First-principles data

r2SCAN predicts that double perovskite Ca2TiSiO6 ((001)-plane biaxial strain: +1.5%) (remark: doubtful) has a reciprocal of the direction-averaged inverse hole effective mass of 1.078 m₀. PBEsol predicts that cubic cesium hexaiodozirconate (#225) ((001)-plane biaxial strain: -1.6%) has a static dielectric constant ε_0 of 10.0.